* Nb2VW (Fm-3m, No. 225): hybrid DFT (HSE06) ΔE_f 0.02 eV atom⁻¹
* Mg4STe2Se (Pm, No. 6): LDA+SOC ΔE_f -1.06 eV atom⁻¹